cubic intermetallic VCr (space group Pm-3m, cubic)
functional: PBEsol
DOS near E_F (about ±0.4 eV): 1.022 states/eV per atom
modulus of rigidity (Hill average): 61.08 GPa
Young's modulus E in the Hill approximation: 169.0 GPa
highest zone-center phonon frequency of the computed cell: 323.9 cm^-1
ΔE_mix vs. Im-3m V and Im-3m Cr: -86.53 meV atom⁻¹
VRH Poisson's ratio: 0.383